Compound; System; Functional; ⟨d(N–O)⟩ over 2 O neighbors of the defect N [Å]
ferroelectric orthorhombic HfO2; nitrogen-magnesium pair (N_O–Mg_Hf), C1-symmetric defect at the 3-fold O site, q = +2; HSE06 at r²SCAN's lattice; 1.340